| Crystal | Space group | Case | Functional | Remark | Result |
|---|---|---|---|---|---|
| quartz (silicon dioxide) | No. 154 | Se_O defect, charge -1, spin 1/2, about C1 symmetry, nucleus: O with 2 Si at 1.58 to 1.67 Å, 1.67 Å from the atom with the most spin | r²SCAN on HSE06 geometries | this charge is never the stable one | ¹⁷O quadrupolar coupling constant CQ -5.27 MHz; Voronoi spin population of the atom 0.013 electrons |
| monoclinic ZrO2 | P21/c | C on O's site next to interstitial H, charge 0, spin 1/2, on the O site with 3 Zr at a mean 2.09 Å, about C1 symmetry, nucleus: O with 3 Zr at 2.06 to 2.16 Å, 2.9 Å from the atom with the most spin | r²SCAN on HSE06 geometries | this charge is never the stable one | ¹⁷O quadrupolar coupling constant CQ -0.55 MHz; Voronoi spin population of the atom 0.033 electrons |
| indium gallium zinc oxide (InGaZnO4) | No. 10 | Si_Ga-Va_Ga complex, Ga and Zn ordered in rows, charge -1, spin 1/2, about C1 symmetry, nucleus: O with 2 Ga at 1.89 to 2.20 Å and 2 Zn at 1.98 to 1.99 Å, 2.55 Å from the atom with the most spin | HSE | this charge is never the stable one; the sign means little, as η is near 1 | ¹⁷O quadrupolar coupling constant CQ 3.07 MHz; η_EFG 0.96 |
| alpha-Al2O3 | R-3c | C on Al's site next to a vacancy of Al, charge +3, spin 5/2, about C1 symmetry, nucleus: O with 4 Al at 1.86 to 2.07 Å, 2.46 Å from the atom with the most spin | r²SCAN on HSE06 geometries | - | ¹⁷O quadrupolar coupling constant CQ -1.14 MHz; Voronoi spin population of the atom 0.181 electrons |
| monoclinic hafnium dioxide | No. 14 | Mo_i defect, charge -1, spin 1/2, about C1 symmetry, nucleus: O with 4 Hf at 2.16 to 2.25 Å, 3.04 Å from the atom with the most spin | r²SCAN on HSE06 geometries | - | ¹⁷O quadrupolar coupling constant CQ -0.61 MHz; Voronoi spin population of the atom 0.043 electrons |
| cubic yttrium(III) oxide | No. 206 | Va_O defect, charge +1, spin 1/2, about C1 symmetry, nucleus: O with 4 Y at 2.24 to 2.34 Å, 4.54 Å from the atom with the most spin | r²SCAN on HSE06 geometries | - | ¹⁷O quadrupolar coupling constant CQ 0.68 MHz; Voronoi spin population of the atom 0.033 electrons |
| hafnon (hafnium orthosilicate) | - | H_i defect, charge 0, spin 1/2, about C2 symmetry, nucleus: O with 1 Si at 1.63 Å and 2 Hf at 2.12 to 2.26 Å, 2.49 Å from the atom with the most spin, mean of 2 alike | DD-PBE0 on HSE06 geometries | this charge is never the stable one; the sign means little, as η is near 1 | ¹⁷O quadrupolar coupling constant CQ -2.91 MHz |
| wurtzite ZnO | P63mc | Sn on Zn's site, charge +1, spin 1/2, about C3v symmetry, nucleus: O with 4 Zn at 1.97 to 2.02 Å, 3.17 Å from the atom with the most spin | r²SCAN on HSE06 geometries | probably depends on the cell's size | ¹⁷O quadrupolar coupling constant CQ 0.22 MHz; Voronoi spin population of the atom 0.015 electrons |
| bixbyite In2O3 | Ia-3 | Sc on In's site, charge +1, spin 1/2, on the In site with 6 O at a mean 2.19 Å, about C1 symmetry, nucleus: O with 3 In at 2.10 to 2.28 Å and 1 Sc at 2.17 Å, 2.67 Å from the atom with the most spin | r²SCAN on HSE06 geometries | - | ¹⁷O quadrupolar coupling constant CQ -3.63 MHz; Voronoi spin population of the atom 0.129 electrons |
| ordered Hf0.5Zr0.5O2 | No. 7 | O_i defect, polar orthorhombic phase, Hf and Zr in alternate (001) planes, charge +1, spin 1/2, about C1 symmetry, nucleus: O with 2 Hf at 2.06 to 2.16 Å and 1 Zr at 2.14 Å, 2.54 Å from the atom with the most spin | r²SCAN on HSE06 geometries | this charge is never the stable one | ¹⁷O quadrupolar coupling constant CQ 2.20 MHz; Voronoi spin population of the atom 0.045 electrons |
| quartz-type germanium oxide | - | B_Ge defect, charge +1, spin 1, about C1 symmetry, nucleus: O with 1 B at 1.56 Å and 1 Ge at 1.90 Å, with the most spin | PBEsol on HSE06 geometries | a lower, rearranged state exists; the sign means little, as η is near 1 | ¹⁷O quadrupolar coupling constant CQ -5.13 MHz |
| beta-gallia | - | Ni_Ga defect, charge 0, spin 1/2, on the Ga site with 6 O at a mean 2.00 Å, about C1 symmetry, nucleus: O with 3 Ga at 1.85 to 2.03 Å and 1 Ni at 2.12 Å, 2.12 Å from the atom with the most spin | r²SCAN on HSE06 geometries | - | ¹⁷O quadrupolar coupling constant CQ -2.46 MHz; Voronoi spin population of the atom 0.080 electrons |
| rutile (titania) | - | Ga_Ti defect, charge 0, spin 1/2, about C1 symmetry, nucleus: O with 3 Ti at 1.93 to 2.02 Å, 2.75 Å from the atom with the most spin, mean of 2 alike | r²SCAN on HSE06 geometries | - | ¹⁷O quadrupolar coupling constant CQ 1.40 MHz; Voronoi spin population of the atom 0.035 electrons |